Calculated properties

Within r²SCAN+rVV10, C20H22O4 [C2] is found to have a gap slope with pressure of -66.3 meV/GPa, a calculated gap slope with log volume of 0.77 eV, a calculated least direct gap slope with log volume of 0.66 eV and a hydrostatic bulk modulus of 11.6 GPa.